Computed values

compound	symmetry	functional	remark	adsorption energy of H by HSE06 [eV]	adsorption energy of CO by HSE06 [eV]	adsorption energy of H less that of CO by HSE06 [eV]
AuInPd3Zn3 (01-18) surface	R3m, rhombohedral	the study of adsorption in HSE06 (starting from r2SCAN's structures)	on one of two sides that nearly tie	-0.29	-0.94	0.65